| Formula | Space group | System | Functional | Remark | Result |
|---|---|---|---|---|---|
| α-cristobalite SiO2(101) with 4.9 single silanols per nm² | - | C atom (bonded to H, O and 2 C) of intact adsorbed AlMe2(OiPr), coverage 0.61 per nm² | PBEsol ΔSCF on r2SCAN+rVV10 geometries | its lab check passed, but had no case like this | core-level C 1s binding energy (from the vacuum level of the adsorbate-free surface, calibrated to one measured line) 291.81 eV |
| mono-H-terminated Si(100)-(2×1) (one H bonded to each dimer atom) | - | etch step (*Si)2(*SiH)SnF + HF(g) + H2O(g) → (*Si)(*SiH)SnF2 + *SiH + H2O(g) (HF breaking the Sn-Si back bond, with H2O as the proton's relay; Sn in place of the reacting Si atom), 1.18 nm² cell | HSE06-D3(BJ)//r2SCAN+rVV10 | r2SCAN+rVV10 missed its lab check on barriers | activation barrier (from the adsorbed state) 1.80 eV; transition-state energy (relative to the separated reactants) 0.77 eV; reverse barrier (from the adsorbed products) 1.10 eV |
| polar o-HfO2 with 3.12% of the cations replaced by Ca and 1.56% of the O sites left vacant as compensation | - | (001) film at +1% biaxial strain, one quasi-random Hf31CaO63 cell, lowest unconstrained path found for polarization reversal in 32 formula units | r2SCAN+rVV10 | - | volume per cation site (at the transition state) 34.10 Å³; computed band gap (at the transition state) 4.07 eV |
| gaseous ScCl2(OtBu) | - | - | PBE0-D3(BJ) | - | Sc-Cl distance (centre to ligand) 2.306 Å; Sc-O distance (centre to ligand) 1.813 Å; intrinsic atomic orbital charge on the central Sc 1.35 e; Bader charge on the central Sc 2.04 e |
| CO2* → CO* + O* on Rh(111) at a CO precoverage of 9.9 nm⁻² | - | 1.01 nm² cell | harmonic transition-state theory on r2SCAN+rVV10//rev-vdW-DF2 | the same calculation in rev-vdW-DF2 missed its lab check on clean surfaces' barriers; the barrier may be too high, as the path starts above the reactants' lowest state; the slab's lower magnetic state isn't used | log10 of the forward rate constant in s⁻¹ (200 °C) -2.6; log10 of the forward rate constant in s⁻¹ (300 °C) -0.2; log10 of the forward rate constant in s⁻¹ (400 °C) 1.5; log10 of the backward rate constant in s⁻¹ (300 °C, per site at unit coverages) 2.3; log10 of the reaction probability per collision from the gas (300 °C, if the layer doesn't block it) -11.3 |
| the reaction Ni(Cp)* → Ni* + (Cp)* on Ni/Si-terminated NiSi(111) | - | - | harmonic transition-state theory on optB88-vdW//rev-vdW-DF2 | the same calculation in rev-vdW-DF2 missed its lab check on barriers | log10 of the forward rate constant in s⁻¹ (200 °C) 1.9; log10 of the forward rate constant in s⁻¹ (300 °C) 3.8; log10 of the forward rate constant in s⁻¹ (400 °C) 5.1; log10 of the backward rate constant in s⁻¹ (300 °C, per site at unit coverages) 3.2 |
| Cu (copper) | Fm-3m | in biaxial tension in (111), equal strains in the plane, free along its normal | PBEsol | not checked against measurements; in r2SCAN an instability sets in before the peak | ideal biaxial strength (first peak of the true stress) 16.6 GPa; engineering biaxial strain at the peak stress 14 % |
| amorphous In-Zn-O with In:Zn = 5:1 | - | O atom (bonded to 3 In; 3.32 Å from the defect) at interstitial H (charge -1; as a hydroxyl; nearest metals In at 2.7 Å, In at 2.8 Å, In at 2.8 Å, In at 2.8 Å and In at 2.9 Å) | HSE06 on r2SCAN geometries | such values missed their lab check; a learned potential made the glass; metals trap two of the electrons, and in HSE06 such forms are almost never as stable as charge +1; includes a lasting rearrangement of the glass | quadrupole coupling C_Q of ¹⁷O 5.26 MHz |